Simulation summary

1. Cs2LiPdF6 (C2/m): r2SCAN meta-GGA effective electron mass at 3° to the a* axis 16 mₑ, effective mass of electrons along the crystallographic b axis 28 mₑ
2. monoclinic GaCuCoLa2 (P21/m): r2SCAN meta-GGA Co-site V_zz -3.84 ×10²¹ V/m², EFG asymmetry parameter η at the Co site 0.54, Co quadrupolar coupling magnitude 39.0 MHz, highest nuclear quadrupole resonance frequency of cobalt 8.09 MHz, Cu-site V_zz 3.02 ×10²¹ V/m², EFG asymmetry parameter η at the Cu site 0.82
3. Ca2NpO4 (Pbam): r2SCAN meta-GGA splitting between the top valence band and the next same-spin band 0.00 eV
4. monoclinic Ac2CeRb2O6 (C2/m): r2SCAN meta-GGA nearest-neighbour Ce–O distance 2.23 Å, nearest-neighbour Ac–O distance 2.48 Å, nearest-neighbour Rb–O distance 2.96 Å
5. L12 Pt3Cr (Pm-3m): r2SCAN meta-GGA ε_1 at 633 nm -13, imaginary part of the relative permittivity at 633 nm 25
6. monoclinic HgSrF5 (C2/c): r2SCAN meta-GGA hull distance 62 meV atom⁻¹, E_coh per atom 3.43 eV atom⁻¹, ρ_calc 4.81 g/cm^3, ΔE_f with SOC -2.489 eV atom⁻¹
7. tetragonal Zn4Pd5Hf (P4/mmm): r2SCAN meta-GGA Hf-site V_zz -9.72 ×10²¹ V/m², EFG asymmetry parameter η at the Hf site 0.00, Hf quadrupolar coupling magnitude 792 MHz, highest nuclear quadrupole resonance frequency of hafnium 170 MHz
8. Ti5TaC4 (C2/m): r2SCAN meta-GGA number of 3d electrons per titanium atom in filled states 2.8, centre of gravity of the occupied Ti 3d states with respect to the Fermi energy -2.38 eV, number of 5d electrons per tantalum atom in filled states 3.7, number of 2p electrons per carbon atom in filled states 3.4, centre of gravity of the occupied C 2p states with respect to the Fermi energy -3.76 eV
9. cubic ZnNiGe (F-43m): r2SCAN meta-GGA reflectance (λ = 450 nm) 45 %, reflectance (λ = 550 nm) 45 %, reflectance (λ = 633 nm) 55 %, reflectance (λ = 650 nm) 58 %
10. orthorhombic Ga2GeO5 (Pnnm): r2SCAN meta-GGA Ge-site V_zz 4.48 ×10²¹ V/m², EFG asymmetry parameter η at the Ge site 0.65, Ge quadrupolar coupling magnitude 21.2 MHz, highest nuclear quadrupole resonance frequency of germanium 3.41 MHz
11. monoclinic Sn2InKBr6 (C2/c): r2SCAN+rVV10 nearest-neighbour Sn–Br distance 2.72 Å, nearest-neighbour K–Br distance 3.21 Å, nearest-neighbour In–Br distance 3.26 Å
12. hexagonal InZnBa (P63/mmc): r2SCAN meta-GGA (remark: metallic, and in good metals electrons carry most of the heat) B/G 1.64, longitudinal sound velocity 3.19 km/s, v_t 1.85 km/s, Debye sound velocity v_D 2.05 km/s, θ_Debye 195 K, minimum lattice thermal conductivity κ_min 0.39 W/(m K)
13. hexagonal MnTiB (P-62m): r2SCAN meta-GGA Ti-site V_zz -0.28 ×10²¹ V/m², EFG asymmetry parameter η at the Ti site 0.01, Ti quadrupolar coupling magnitude 1.66 MHz, highest nuclear quadrupole resonance frequency of titanium 0.357 MHz, Mn-site V_zz 2.84 ×10²¹ V/m², EFG asymmetry parameter η at the Mn site 0.62
14. Na3BiO(OH)4·2H2O (P-1): r2SCAN+rVV10 elastic modulus c11 76.8 GPa, elastic modulus c12 29.3 GPa, elastic modulus c13 14.8 GPa, elastic modulus c22 79.9 GPa, elastic modulus c23 14.0 GPa, elastic modulus c33 50.6 GPa
15. monoclinic HgNa2CsF6 (C2/m): r2SCAN meta-GGA splitting between the top valence band and the next same-spin band 0.14 eV
16. cubic TlNaCs2Br6 (Fm-3m): r2SCAN+rVV10 E_form -1.5 eV atom⁻¹
17. orthorhombic HfAuN (Pmmn): r2SCAN meta-GGA E_form -1.2 eV atom⁻¹
18. tetragonal BaFe2CmO5 (P4/mmm): r2SCAN+U splitting between the top valence band and the next same-spin band 1.06 eV
19. CsPOS2 (Immm): r2SCAN+rVV10 number of 3p electrons per sulfur atom in filled states 4.6, barycentre of the filled part of the S 3p band referenced to the valence band edge E_v -1.62 eV
20. triclinic C16H20CuN4O6 (P-1): r2SCAN+rVV10 shifted to the HSE06 gap direct optical absorption onset E_onset at 1 μm⁻¹ 4.51 eV, calculated onset–gap separation (E_onset − E_gap) 1.00 eV, direct optical absorption onset E_onset at 10 μm⁻¹ 4.66 eV, coefficient of direct absorption for 589 nm light 0.00 per μm, limiting efficiency of a 0.5-micrometre-thick solar cell based on the direct absorption spectrum 0.0 %
21. monoclinic Nd5As4O12Cl3 (P2/c): r2SCAN meta-GGA nearest-neighbour As–O distance 1.74 Å, nearest-neighbour Nd–O distance 2.29 Å, nearest-neighbour Nd–Cl distance 3.05 Å
22. orthorhombic Ga3ZnAg (Cmcm): r2SCAN meta-GGA plasma frequency 5.90 eV, root-mean-square Fermi velocity 9.69 ×10⁵ m/s, figure of merit ρ_0λ 14.9 ×10⁻¹⁶ Ω m², plasma frequency along the direction where it is lowest 5.02 eV, highest plasma frequency ω_p in any direction 6.61 eV, product of bulk resistivity and mean free path (ρ_0λ) along the optimal axis 12.1 ×10⁻¹⁶ Ω m²
23. EuFe2B6 (Immm): r2SCAN meta-GGA DOS at E_F 0.25 per eV per atom
24. monoclinic PdAgF6 (Cc): HSE06 hybrid DFT largest sphere-integrated Ag moment magnitude 0.64 μ_B
25. orthorhombic MoVAlO7 (Pnma): r2SCAN meta-GGA elastic modulus c44 39.4 GPa, elastic modulus c55 55.0 GPa, elastic modulus c66 30.3 GPa
26. tetragonal Al2MnTe4 (P-42m): r2SCAN+rVV10 T_N 27 K, magnetic transition temperature (MFA) 35 K, Weiss temperature θ_W -53 K, spin-wave bandwidth 4.5 meV
27. monoclinic ordered Hf0.25Zr0.75Si (Pm): r2SCAN meta-GGA Hf-site V_zz -3.29 ×10²¹ V/m², EFG asymmetry parameter η at the Hf site 0.55, Hf quadrupolar coupling magnitude 268 MHz, highest nuclear quadrupole resonance frequency of hafnium 55.6 MHz
28. monoclinic ScMnF7 (P21): r2SCAN+U net magnetic moment μ 0.0 μB per atom
29. monoclinic C7H4Cl2N4 (P21/c): r2SCAN+rVV10 m_h* along a 1.8 mₑ
30. BaFeN2 (Cmce): r2SCAN meta-GGA number of 5p electrons per barium atom in filled states 5.9, barycentre of the filled part of the Ba 5p band referenced to the valence band edge E_v -13.04 eV, number of 3d electrons per iron atom in filled states 6.2, barycentre of the filled part of the Fe 3d band referenced to the valence band edge E_v -3.58 eV, number of 2p electrons per nitrogen atom in filled states 4.3, barycentre of the filled part of the N 2p band referenced to the valence band edge E_v -3.62 eV
31. monoclinic Mo3NbTa (C2/m): r2SCAN meta-GGA absorptive part of the interband relative permittivity at 0.5 eV 86, absorptive part of the interband relative permittivity at 0.75 eV 47, absorptive part of the interband relative permittivity at 1 eV 39, absorptive part of the interband relative permittivity at 1.25 eV 37, absorptive part of the interband relative permittivity at 1.5 eV 32, absorptive part of the interband relative permittivity at 2 eV 27
32. monoclinic InNa3Rb2Br6 (C2/m): r2SCAN+rVV10 hull distance 39 meV atom⁻¹, E_coh per atom 3.03 eV atom⁻¹, ρ_calc 3.66 g/cm^3